{"compound": "Ra4Sb2O", "space_group": "I4mm", "method": "r²SCAN+rVV10", "density [g/cm³]": 7.03, "energy above competing phases [meV/atom]": -65, "cohesive energy [eV/atom]": 3.81}
{"compound": "2H-CuFeO2", "method": "r²SCAN+U", "density [g/cm³]": 5.50, "energy above competing phases [meV/atom]": 10, "observed": "CuFeO2 (delafossite, R-3m): density = 5.41 g/cm³ (natural mineral)"}
{"compound": "tetragonal RaFe2AsP", "space_group": "I4mm, No. 107", "method": "GGA-PBE", "density [g/cm³]": 7.48, "cohesive energy [eV/atom]": 4.14, "states at Fermi level [per eV per atom]": 0.46}
{"compound": "tetragonal BaSrAlF7", "space_group": "P4/nmm, No. 129", "method": "r²SCAN", "density [g/cm³]": 4.48, "energy above competing phases [meV/atom]": 54, "cohesive energy [eV/atom]": 5.43}
{"compound": "tetragonal LaMnSiH", "space_group": "P4/nmm, No. 129", "method": "r²SCAN", "density [g/cm³]": 5.36, "energy above competing phases [meV/atom]": -36, "cohesive energy [eV/atom]": 4.25, "states at Fermi level [per eV per atom]": 0.02}
{"compound": "manganotapiolite (MnTa2O6)", "method": "r²SCAN", "density [g/cm³]": 8.05, "cohesive energy [eV/atom]": 6.91, "observed": "MnTa2O6 (columbite, Pbcn): density = 8.02 g/cm³ (X-ray density)"}
{"compound": "orthorhombic Cs2Mn3Te4", "space_group": "Ibam, No. 72", "method": "r²SCAN", "density [g/cm³]": 4.82, "energy above competing phases [meV/atom]": -81, "cohesive energy [eV/atom]": 3.21}
{"compound": "YMnSi", "space_group": "P4/nmm", "method": "r²SCAN", "density [g/cm³]": 4.93, "energy above competing phases [meV/atom]": -22, "cohesive energy [eV/atom]": 4.68, "states at Fermi level [per eV per atom]": 0.38}
{"compound": "orthorhombic Mo3Mn4P4", "space_group": "Amm2, No. 38", "method": "r²SCAN", "density [g/cm³]": 6.88, "energy above competing phases [meV/atom]": 47, "cohesive energy [eV/atom]": 4.45, "states at Fermi level [per eV per atom]": 0.46}
{"compound": "hexagonal MnNiGa", "space_group": "P63/mmc, No. 194", "method": "r²SCAN", "density [g/cm³]": 7.82, "energy above competing phases [meV/atom]": -29, "cohesive energy [eV/atom]": 3.94, "states at Fermi level [per eV per atom]": 0.39}
{"compound": "tetragonal Mn4Ru2PbTe2", "space_group": "I4/mmm, No. 139", "method": "r²SCAN", "density [g/cm³]": 8.15, "cohesive energy [eV/atom]": 3.84, "states at Fermi level [per eV per atom]": 0.625}
{"compound": "rock-salt MnO", "method": "PBE+U", "density [g/cm³]": 5.14, "observed": "density = 5.39 g/cm³ (single crystal, 298 K)"}
{"compound": "rhombohedral LaMnAsO", "space_group": "R-3m, No. 166", "method": "r²SCAN+rVV10", "density [g/cm³]": 6.02, "energy above competing phases [meV/atom]": 95, "cohesive energy [eV/atom]": 5.53}
{"compound": "trigonal La2Co15Br2", "space_group": "P-3, No. 147", "method": "GGA-PBE", "density [g/cm³]": 6.68, "energy above competing phases [meV/atom]": 72, "cohesive energy [eV/atom]": 4.81, "states at Fermi level [per eV per atom]": 0.98}
{"compound": "tetragonal BaLaFe2O5", "space_group": "P4/mmm, No. 123", "method": "r²SCAN", "density [g/cm³]": 6.44, "energy above competing phases [meV/atom]": 19, "cohesive energy [eV/atom]": 5.82}
{"compound": "tetragonal Mg2NiCo2Se5", "space_group": "P-4m2, No. 115", "method": "r²SCAN", "density [g/cm³]": 4.49, "energy above competing phases [meV/atom]": 73, "cohesive energy [eV/atom]": 3.73, "states at Fermi level [per eV per atom]": 0.13}
{"compound": "tetragonal BaSr2SiO5", "space_group": "I4/mcm, No. 140", "method": "r²SCAN", "density [g/cm³]": 5.22, "energy above competing phases [meV/atom]": 5, "cohesive energy [eV/atom]": 5.94}
{"compound": "zinc-blende LiCl", "method": "r²SCAN", "density [g/cm³]": 1.72, "energy above competing phases [meV/atom]": 6, "cohesive energy [eV/atom]": 3.50, "observed": "LiCl (Fm-3m): cohesive energy = 3.573 eV per atom; LiCl (cubic, Fm-3m): density = 2.07 g/cm³ (298 K)"}
{"compound": "tetragonal Zn2Co3Se5", "space_group": "I-4m2, No. 119", "method": "r²SCAN", "density [g/cm³]": 5.35, "cohesive energy [eV/atom]": 3.49}
{"compound": "tetragonal Mn3Ni4Ga", "space_group": "P4/mmm, No. 123", "method": "r²SCAN", "density [g/cm³]": 7.95, "energy above competing phases [meV/atom]": 19, "cohesive energy [eV/atom]": 4.21, "states at Fermi level [per eV per atom]": 0.37}
{"compound": "BaZn(CO3)2", "space_group": "R-3c", "method": "r²SCAN", "density [g/cm³]": 4.32, "energy above competing phases [meV/atom]": 23, "cohesive energy [eV/atom]": 5.57}
{"compound": "YZnPO", "space_group": "P63mc", "method": "r²SCAN", "density [g/cm³]": 5.06, "energy above competing phases [meV/atom]": 14, "cohesive energy [eV/atom]": 5.02}